Calculated properties

At the HSE06-D3(BJ)//r2SCAN+rVV10 level, the reaction Ge-H* + Zr(NMe2)4 → Ge-Zr(NMe2)3* + HNMe2 (ligand exchange on a hydrogen-ended surface) on Ge(100)-(2×1), with one H on each dimer atom (1.28 nm² cell) (remark: not checked against measurements) shows an adsorption energy before reaction (negative if bound) of -0.88 eV, a reaction energy (from the separated reactants to the separated products) of -0.81 eV, a reaction energy (from the separated reactants to the adsorbed products, before desorption) of -1.23 eV and a desorption energy of the gaseous product of 0.42 eV.

According to r2SCAN meta-GGA, an In atom (bonded to 6 O at 2.12 to 2.23 Å) in a-InGaZnO (In:Ga:Zn = 1:2:1) (quenched sample no. 5, free of defects) (remark: such values missed their lab check, which had only other elements; a learned potential made the glass) has a quadrupole coupling C_Q of ¹¹⁵In of 177 MHz and a field-gradient asymmetry η of 0.32.

According to r2SCAN ΔSCF on HSE06 geometries, a C atom (bonded to 1 O at 1.43 Å and 3 Si at 1.90 to 1.95 Å; 3.0 Å from the defect's centre; 0.8 Å into the 4H-SiC from the interface at the C face (000-1) of 4H-SiC) at interstitial H (charge +1; at the interface at the C face (000-1) of 4H-SiC) in a stack of nitrided 4H-SiC/SiO₂ stack with (0001) and (000-1) interfaces (remark: atoms' shifts narrowly missed their lab check; one small model of the interface) has a core-level C 1s binding-energy shift (relative to the mean line inside the 4H-SiC without the defect) of 2.82 eV.

According to r2SCAN on HSE06 geometries, the Naᵢ–C_{Si} complex in low quartz (silica) (charge 0, spin 1/2, about C1 symmetry, nucleus: O with 1 C at 1.37 Å, 1 Si at 1.65 Å and 1 Na at 2.77 Å, 1.37 Å from the atom with the most spin) has a quadrupole coupling eQVzz/h of ¹⁷O of -9.00 MHz and a net spin on the atom (in its Voronoi cell) of 0.082 electrons.

At the RPBE//rev-vdW-DF2 level, the reaction SiCl4* → SiCl3* + Cl* on Si-terminated tetragonal WSi2(112) precovered with 4.8 CH3 per nm² (1.24 nm² cell) (remark: only an estimate, as no saddle converged) shows an energy of the transition state relative to the gas-phase reactant of 2.45 eV.

At the r2SCAN+rVV10 level, a free-standing (-111) film of 6 cation layers cut from monoclinic (P21/c) ZrO2 (with 2 H2O taken up on each face, doped with 1 Ti for Zr per 44 Å² cell, dopants in the second cation layer) (remark: not checked against measurements; sensitive to the arrangement of H; the k-mesh can miss a band edge) shows an ionisation energy (face near the dopants) of 6.71 eV, an ionisation energy (far face) of 6.52 eV, an electron affinity (face near the dopants) of 3.26 eV, an electron affinity (far face) of 3.07 eV and a theoretical band gap (counting any surface states) of 3.5 eV.

At the RPBE level, Si at the Σ19 (116)[11̄0] STGB in bcc W (1 solute atom per 0.62 nm²) (remark: only its sign in r2SCAN was checked against measurements) shows a Rice-Wang change in the work of separation per solute atom (negative if embrittling) (solute at its most stable site on either fracture surface) of -0.58 eV.

At the r2SCAN on HSE06 geometries level, the F_{O}–Ca_{Zr} complex in monoclinic zirconium dioxide (charge 0, spin 1/2, on the O site with 3 Zr at a mean 2.09 Å, about C1 symmetry, nucleus: Ca with 1 F at 2.23 Å and 6 O at 2.26 to 2.40 Å, part of the defect, 2.36 Å from the atom with the most spin) (remark: this charge is never the stable one; the sign means little, as η is near 1) shows a quadrupole coupling eQVzz/h of ⁴³Ca of 3.08 MHz.

According to HSE06 hybrid DFT, the Zn_{Sn}–N_{O} complex in tetragonal rutile tin dioxide (charge -2, spin 1/2, about C2v symmetry, nucleus: O with 2 Sn at 1.98 to 2.00 Å and 1 Zn at 2.14 Å, 2.95 Å from the atom with the most spin, mean of 4 alike) has an isotropic ¹⁷O hyperfine coupling a of -0.88 MHz, an axial ¹⁷O hyperfine coupling b (A∥ = a + 2b) of -1.30 MHz, a net spin on the atom (in its Voronoi cell) of 0.005 electrons and a net p spin on the atom (in its PAW sphere) of 0.005 electrons.

At the DD-PBE0 level, an O vacancy in amorphous In2O3 (in cells of 150 atoms) (averaged over sites, EF = CBM, ½O₂ reference) (remark: a learned potential made the glass; not checked against measurements) shows a formation energy (charge +2) of 1.80 eV.

At the r2SCAN meta-GGA level, Cd on Ti's site at the top of the slip by 1/3[-12-10] on (10-10) in Ti (space group P63/mmc) (remark: this method probably overstates the magnetism) shows a distance from Cd to its nearest atom (on the site nearest the fault plane) of 2.771 Å and a distance from Cd to its nearest atom (far from the fault) of 2.902 Å.

According to RPBE ΔSCF on r2SCAN+rVV10 geometries, a C atom (bonded to 3 H and Si; one of 3 alike) of intact adsorbed SiMe3F on Ir(111), with a quarter layer of O in fcc hollows (2×2) (coverage 0.98 per nm²) (remark: its lab check passed, but had no case like this; the hole is probably overscreened in this small cell) has a core-level C 1s binding energy (from the Fermi level, calibrated to one measured line) of 284.11 eV.

According to rev-vdW-DF2, the band of the symmetric C-H stretch of CH3 bonded to S (one mode per cell) at the reacting site after the step OH* + MeSO3H → O3SMe* + H2O on hydroxylated monoclinic HfO2(-111), with 2.3 terminal OH and 2.3 bridging OH per nm² (1.3 nm² cell) (remark: the product may have lower forms) has a mean length of the stretching bonds of 1.098 Å.

At the LAK on r2SCAN geometries level, an O atom (bonded to 1 In and 3 Zn; to 1 In and 2 Zn without the defect; 3.57 Å from the defect) at an O vacancy (charge 0; the missing O was bonded to 2 In and 2 Zn; nearest metals Zn at 1.7 Å, In at 1.9 Å, In at 2.3 Å, Zn at 2.3 Å and Zn at 2.9 Å) in amorphous InZnO_x (In/Zn = 1/5) (remark: such values missed their lab check; a learned potential made the glass; it may ionize in a larger cell) shows a quadrupole coupling C_Q of ¹⁷O of 3.14 MHz.

At the ωB97M-V//r2SCAN+rVV10 level, the reaction GaI* + F* + HI(g) → GaI2* + HF(g) at the added Ga atom (originally bonded to 6 F) on GaF₃(011̄2) with an extra GaF₃ formula unit (2.01 nm² supercell) (remark: not checked against measurements) shows a reaction energy of the ligand's uptake of -0.35 eV.

According to DD-PBE0, oxygen vacancy in amorphous indium–gallium–tin oxide (In:Ga:Sn atomic ratio 1:1:1) (averaged over sites, EF = CBM, ½O₂ reference) (remark: a learned potential made the glass; not checked against measurements) has a formation energy (charge +2) of 3.11 eV.

At the r2SCAN meta-GGA level, an O atom (bonded to 3 Zn; 2.75 Å from the defect) at an O vacancy with one H 3.8 Å away (charge -1; as H on metal; the missing O was bonded to 2 Ga and 1 Zn; the metals nearest to the vacant site are Zn at 1.7 Å, Ga at 1.8 Å, Zn at 2.1 Å, Zn at 2.4 Å and Zn at 2.8 Å) in amorphous GaZnO_x (Ga/Zn = 1/2) (remark: such values missed their lab check; a learned potential made the glass; metals trap two of the electrons, and in HSE06 such forms are almost never as stable as charge +1) shows a quadrupole coupling C_Q of ¹⁷O of 5.30 MHz and a field-gradient asymmetry η of 0.38.

At the ωB97X-D3(BJ) level, the protonolysis reaction TaH₃F₂(g) + H₂(g) → TaH₄F(g) + HF(g) shows a Ta-F distance (reacting bond in the first reactant) of 1.86 Å, a Ta-F Mayer bond order (reacting bond in the first reactant) of 1.06, a Hirshfeld charge on the Ta in the first reactant of 0.73 e, a H-H distance (reacting bond in the second reactant) of 0.76 Å and a H-H Mayer bond order (reacting bond in the second reactant) of 1.00.

According to r2SCAN on HSE06 geometries, the Zr_{Al}–Si_{Al} complex in α-aluminum oxide (space group R3̄c) (charge +1, spin 1/2, about C1 symmetry, nucleus: Al with 6 O at 1.84 to 1.98 Å, 3.57 Å from the atom with the most spin) (remark: this charge is never the stable one; the isotropic part lacks core polarization) has an isotropic ²⁷Al hyperfine coupling a of 10.0 MHz and an axial ²⁷Al hyperfine coupling b (A∥ = a + 2b) of 0.76 MHz.

At the TASK on r2SCAN geometries level, anatase TiO₂ (I41/amd) with Hf/(Hf+Ti) = 3.12% (9.1×10²⁰ cm⁻³) (periodic neutral impurities, r2SCAN lattice of the undoped host, spin-orbit coupling neglected) (remark: not checked against measurements) shows a number of free carriers per dopant in the host's bands of 0.00.

According to r2SCAN meta-GGA, Mo2C (space group Pbcn) (ζ-Fe2N-type structure, axes a < c < b, in tension along [010], other stresses relaxed) (remark: past the first instability in r2SCAN) has a lowest phonon frequency (over a small supercell's wavevectors without the translations, negative if imaginary, at 12.5% tensile strain) of -1.02 THz and a lowest phonon frequency (over a small supercell's wavevectors without the translations, negative if imaginary, at 15% tensile strain) of -1.45 THz.

According to HSE06 hybrid DFT, interstitial N atom in the vicinity of the SiO₂/Si₃N₄ interface (d = 3.1 Å into a-Si₃N₄ (interface 1), coordination 1 N + 2 Si for charge +1 and 3 Si for charge -3) (remark: one site in one model) has a net spin moment (charge state -2) of 1 μB, a length of the N atom's shortest bond, to Si (charge state -2) of 1.726 Å, an intrinsic atomic orbital (IAO) charge of the N atom (charge state -2) of -1.10 e and a largest Hirshfeld spin of one atom, on N (charge state -2) of 0.45 μB.

According to rev-vdW-DF2 on r2SCAN+rVV10 geometries, one NH₃ molecule on free-standing monolayer 1H-MoS₂ with a hole of one ring (three Mo and three S columns) (remark: r2SCAN+rVV10 missed its lab check on the few such cases measured; the empty sheet may be in a higher spin state; one such state, which may not be the lowest) has an energy relative to the free gas (chemisorbed) of -2.00 eV.

At the RPBE on r2SCAN geometries level, Mn_{Ni} in nickel disilicide (space group Fm3̄m) (chemical potentials bounded by the elemental phases or spontaneous vacancy formation, competing compounds not considered) (remark: not checked against measurements) shows a solution energy (Ni-rich, Mn from bulk Mn) of -0.21 eV and a solution energy (Si-rich, Mn from bulk Mn) of -1.15 eV.

At the DD-PBE0 on HSE06 geometries level, the Ti_{Hf}–B_{Si} complex in zircon-type hafnium silicate (charge 0, spin 1/2, about Cs symmetry, nucleus: Si with 4 O at 1.61 to 1.63 Å, 3.87 Å from the atom with the most spin) (remark: a lower, rearranged state exists) shows a net spin on the atom (in its Voronoi cell) of 0.000 electrons.

According to HSE06 + one-dimensional multiphonon theory, the Hᵢ–V_{As} complex in zinc-blende gallium arsenide (net magnetization 0 μB (q = +2), 1 μB (q = +1), metastable geometry for q = +1) (remark: one charge is never the lowest (negative U); one vibration describes it poorly; such values missed their lab check badly, and real capture can be far faster) has a direct multiphonon capture cross-section at 300 K (electron capture at charge +2) of 1.2e-14 cm², a direct multiphonon capture cross-section at 150 K (electron capture at charge +2) of 1e-14 cm², a direct multiphonon capture cross-section at 450 K (electron capture at charge +2) of 1.4e-14 cm², a direct multiphonon capture coefficient at 300 K (electron capture at charge +2) of 5.7e-07 cm³/s, an activation energy of the capture cross-section near 300 K (electron capture at charge +2) of 0.01 eV and a direct multiphonon capture cross-section at 300 K (hole capture at charge +1) of 4.9e-16 cm².

According to HSE06 at r2SCAN's lattice, Mg on Al's site next to interstitial H in wurtzite AlN (space group P63mc) (charge 0, Cs symmetry, local vibrational mode: the highest of 3, mainly a stretch of N-H) has a harmonic wavenumber of 3280 cm-1.

According to PBEsol on r2SCAN geometries, substitutional Bi on the Ru site in amorphous Ru₇₂B₂₈ (averaged over sites) (remark: the same calculation in r2SCAN missed its lab check; a learned potential made the glass; other atoms move most in some hops; some hops end in hardly any well; some hops differ from the host atom's; only 1 site gave a value; sites were chosen for an easy hop of the host's atom) has an activation energy of the vacancy hop relative to Ru's own (barrier difference less binding) of -2.18 eV.

According to r2SCAN molecular dynamics, one impact of a neutral 15 eV Ar atom on F/Si(100) at a coverage of 13.5 atoms/nm² (starting from the clean p(2×2) buckled-dimer surface) (incident along the normal, aimed at a point 0.1 Å from the highest atom, which is F, on a line that passes 0.10 Å from F 1.0 Å above the top and 1.01 Å from Si 0.2 Å below the top, slab at 0 K, depths below the host's highest atom, negative above it) (remark: the total energy wasn't well conserved; one trajectory, not a mean) has a gain in potential energy (at 1.3 fs) of -0.01 eV, a gain in potential energy (at 8.9 fs) of 0.14 eV, a gain in potential energy (at 16.7 fs) of 1.88 eV, a gain in potential energy (at 23.9 fs) of 5.89 eV, a gain in potential energy (at 27.8 fs) of 5.20 eV and a gain in potential energy (at 55.4 fs) of 4.64 eV.

At the r2SCAN meta-GGA level, Ti in place of an interfacial Ni atom in the NiAl(110)/Ru(0001) coincidence cell (most stable solute site, one solute atom every 0.93 nm², 8:15 match of surface cells, rotated 30°, Ru strained -0.2% and -2.2% in-plane) (remark: an idealized interface, with no sites tried inside the Ru) shows a shortest Ti-Ru distance from the solute of 2.22 Å, a shortest Ti-Ni distance from the solute of 2.59 Å, a shortest Ti-Al distance from the solute of 2.71 Å, a Bader charge of the Ti solute of 1.22 e, a Hirshfeld magnetic moment of the Ti solute of 0.00 μB and a Voronoi volume of the Ti solute of 14.5 Å³.

According to r2SCAN meta-GGA, the F_{O}–Al_{Mg} complex in rock-salt magnesium oxide (q = 0) has a Bader charge of O (mean over 4 atoms 3.6 Å from the defect's centre) of -1.67 e and a Bader charge of Mg (one atom 5.5 Å from the defect's centre) of 1.67 e.

At the HSE06 hybrid DFT level, Rh_{Ge} in argutite (germania) (charge 0, spin 1/2, about D2h symmetry, nucleus: O with 3 Ge at 1.87 to 1.92 Å, 3.46 Å from the atom with the most spin, mean of 4 alike) shows an isotropic ¹⁷O hyperfine coupling a of 0.93 MHz, an axial ¹⁷O hyperfine coupling b (A∥ = a + 2b) of 0.27 MHz, a quadrupole coupling eQVzz/h of ¹⁷O of 7.97 MHz, a field-gradient asymmetry η of 0.04, a net spin on the atom (in its Voronoi cell) of 0.001 electrons and a net p spin on the atom (in its PAW sphere) of 0.001 electrons.